According to PBEsol on HSE06 geometries, a nickel atom occupying a boron lattice site in c-BN (charge 0, spin 3/2, about Td symmetry, nucleus: Ni with 4 N at 1.79 Å, part of the defect and with the most spin) (remark: not checked against measurements) has a nuclear quadrupole coupling constant e²qQ/h of ⁶¹Ni of 0.00 MHz.